With GGA-PBEsol, we obtain for the (0 0 1) facet of Mg₂Pd₂Ga₃ (C2/m, No. 12) (6.2 Å thin film) an electron work function of 4.17 eV.
Calculations on RuCuAl₂ (Fm3̄m, No. 225) with r2SCAN+SOC yield a mean density of states in a window of roughly ±0.2 eV centred on EF of 0.383 states/eV per atom and a Fermi velocity averaged over the Fermi surface of 7.137 10⁵ m/s.
Calculations on arsenic replacing silicon (next to 1 Hf, 5 Si, 1 Ta and 3 V) in HfTaVSi₆ (P2, No. 3) (1 out of 24) with WC (remark: doubtful: it includes the strain energy of another functional's geometry) yield a substitutional energy of 0.39 eV.
Calculations on Ti₃MoC₃N (R3m, No. 160) with r²SCAN yield a ΔEf of -1.05 eV atom⁻¹.